r2SCAN+rVV10 predicts that InAu₅Sr (I4̄m2) has a computed band gap of 0.0 eV.